Calculated properties

We ran r²SCAN+rVV10 on Cu on the Pt site (Cu_Pt) in fluorite-type PtSn₂ (12.5% Cu substitution) and found that its density of states within about 0.4 eV of the Fermi energy is 0.328 states/eV per atom.
We ran r²SCAN on vanadium on the Ti site (site 1 of 2) in C2 O1 Ti3 [C2/m, #12] (substituted fraction x = 1/18) and found that its density of states within about 0.4 eV of the Fermi energy is 0.339 states/eV per atom.
We ran r²SCAN+SOC on Ag1 In1 Zr2 [P4/mmm, #123] and found that its density of states within about 0.4 eV of the Fermi energy is 0.763 states/eV per atom.
We ran r²SCAN on Zn on the Cu site (Zn_Cu) (next to 4 Cu, 4 Mg and 4 Pd) in Cu3 Mg2 Pd3 [Pmmm, #47] (substituted fraction x = 1/12) and found that its density of states within about 0.4 eV of the Fermi energy is 0.228 states/eV per atom.
When a neutral vacancy on the Sc sublattice (V_Sc) in Ga2 Ni4 Sc1 Ti1 [P-6m2, #187] (32-atom supercell) is calculated with HSE, the density of states within about 0.4 eV of the Fermi energy is 0.471 states/eV per atom.
When Sc substituting for Ti in 1T-TiTe2 [P-3m1] (1 in 9) is calculated with HSE06+D3(BJ), the density of states within about 0.4 eV of the Fermi energy is 0.213 states/eV per atom.
We ran LDA on URuSi [Pnma] (remark: doubtful: the cells may be in different spin or electronic states, so their differences needn't come from the stated change) and found that its density of states within about 0.4 eV of the Fermi energy is 1.535 states/eV per atom.
We ran HSE on a neutral interstitial H atom (Hᵢ) in Si1 Ta1 V1 [P-62m, #189] (27-atom supercell) and found that its density of states within about 0.4 eV of the Fermi energy is 0.220 states/eV per atom, its near-E_F spin polarization is -29.28 %, its cell spin magnetic moment is 11.52 μ_B and its maximum spin magnetic moment on a single atom is 1.514 μ_B.
We ran HSE on a neutral Ni-on-B antisite defect (Ni_B) (3-fold site) in B4 Ce1 Ni1 [I4/mmm, #139] (24-atom supercell) and found that its density of states within about 0.4 eV of the Fermi energy is 0.418 states/eV per atom.
We ran r²SCAN+D4 on a neutral Ga-on-In antisite (next to 1 As and 3 N) in InGaNAs [Cm] (32-atom cell) and found that its density of states within about 0.4 eV of the Fermi energy is 0.109 states/eV per atom.
When O1 Zr3 [P6₃22, #182] is calculated with AM05, the density of states within about 0.4 eV of the Fermi energy is 0.707 states/eV per atom.
We ran r²SCAN on a neutral La vacancy (14-fold site) in La5SnGe2 [Fmmm] (32-atom cell) and found that its density of states within about 0.4 eV of the Fermi energy is 0.942 states/eV per atom.
We ran MS1 on Pd on the Ni site (Pd_Ni) in Ni1 Ti2 [Fd-3m, #227] (substituted fraction x = 1/8) and found that its density of states within about 0.4 eV of the Fermi energy is 1.154 states/eV per atom.
We ran r²SCAN+D3(BJ) on a neutral Ag-on-Al antisite (next to 6 Al and 6 Cu) in Ag2Cu3Al2 [R3m] (28-atom cell) and found that its density of states within about 0.4 eV of the Fermi energy is 0.276 states/eV per atom.
We ran optB88-vdW on Bi on the Si site (Bi_Si) in Sc5 Si3 [P6₃/mcm, #193] (substituted fraction x = 1/12) and found that its density of states within about 0.4 eV of the Fermi energy is 0.723 states/eV per atom.
We ran r²SCAN on S on the Se site (S_Se) (site 5 of 7) in Sc1 Se7 Y4 [Cm, #8] (substituted fraction x = 1/21) and found that its density of states within about 0.4 eV of the Fermi energy is 0.218 states/eV per atom.
When Al2 N8 Si3 Zn3 [Pm, #6] is calculated with GGA-PBEsol, the density of states within about 0.4 eV of the Fermi energy is 0.126 states/eV per atom.
We ran rev-vdW-DF2 on S4 Ta1 W1 [R3m, #160] and found that its density of states within about 0.4 eV of the Fermi energy is 0.344 states/eV per atom.
We ran SCAN+rVV10 on S on the N site (S_N) (site 2 of 2) in zeta-Ti₄N₃ (substituted fraction x = 1/12) (remark: doubtful: the average over energy may be far from the value at the Fermi level itself, and can even change the other way) and found that its density of states within about 0.4 eV of the Fermi energy is 0.456 states/eV per atom.
When Fe9 Hf2 Sc1 [R-3m, #166] is calculated with r²SCAN, the density of states within about 0.4 eV of the Fermi energy is 0.532 states/eV per atom, the near-E_F spin polarization is -27.66 % and the maximum spin magnetic moment on a single atom is 2.670 μ_B.
We ran optB88-vdW on Ge on the As site (Ge_As) (6-fold site) in strontium triarsenide [C2/m, #12] (4.17% Ge substitution) and found that its density of states within about 0.4 eV of the Fermi energy is 0.127 states/eV per atom.
When a neutral Pd-on-Rh antisite in RhPdIn2 [P4/mmm] (32-atom cell) is calculated with r²SCAN+SOC, the density of states within about 0.4 eV of the Fermi energy is 0.426 states/eV per atom.
When Pt1 Ta4 [P-1, #2] is calculated with revTPSS, the density of states within about 0.4 eV of the Fermi energy is 0.775 states/eV per atom.
When Pb on the Ge site (Pb_Ge) in Al1 C2 Ge1 Mo4 [P-6m2, #187] (substituted fraction x = 1/4) is calculated with rSCAN, the density of states within about 0.4 eV of the Fermi energy is 0.567 states/eV per atom.
When a neutral H interstitial in Pd3Se8 [R-3] (44-atom cell) is calculated with r²SCAN+rVV10, the density of states within about 0.4 eV of the Fermi energy is 0.540 states/eV per atom.
We ran optB88-vdW on Mo1 Ta1 W4 [P2₁/m, #11] and found that its density of states within about 0.4 eV of the Fermi energy is 0.444 states/eV per atom.
We ran r²SCAN+D3(BJ)+SOC on a neutral Ir-on-Mo antisite defect (Ir_Mo) (site 2 of 3) in Ir1 Mo5 V6 [Immm, #71] (24-atom supercell) and found that its density of states within about 0.4 eV of the Fermi energy is 0.540 states/eV per atom.
When a neutral Ti interstitial (Tiᵢ) in Ba3 In1 O9 Ti2 [P-3m1, #164] (30-atom supercell) is calculated with GGA-PBEsol, the density of states within about 0.4 eV of the Fermi energy is 0.046 states/eV per atom, the cell spin magnetic moment is 0.000 μ_B and the maximum spin magnetic moment on a single atom is 0.000 μ_B.
When a neutral vacancy on the Hf sublattice (V_Hf) in C15 HfCr₂ (24-atom supercell) is calculated with HSE, the density of states within about 0.4 eV of the Fermi energy is 0.788 states/eV per atom.
We ran r²SCAN+SOC on Hf3ZrC3N [Cm] and found that its density of states within about 0.4 eV of the Fermi energy is 0.153 states/eV per atom.
When Al1 Ni2 O4 [I4₁/amd, #141] is calculated with mBEEF, the density of states within about 0.4 eV of the Fermi energy is 0.412 states/eV per atom, the near-E_F spin polarization is 98.62 % and the maximum spin magnetic moment on a single atom is 1.361 μ_B.
We ran HSE on Fe substituting for Co in Ru2CoAl3 [I4/mmm] (25% Fe) (remark: doubtful) and found that its density of states within about 0.4 eV of the Fermi energy is 0.260 states/eV per atom.